Simulation summary

At the GFN1-xTB (tight binding) level, Pb5SSe3Te in I4mm (-2.25% uniaxial strain along [001], other dimensions held) (remark: without LO-TO splitting) shows a maximum zone-center phonon frequency (no LO-TO splitting) of 273 cm-1. According to hybrid DFT (HSE06), tetragonal NbPd in P4/nmm has an elastic tensor component C13 of 154.2 GPa, an elastic tensor component C33 of 283.1 GPa, an elastic tensor component C44 of 103.3 GPa and a Hill-averaged Poisson ratio of 0.411.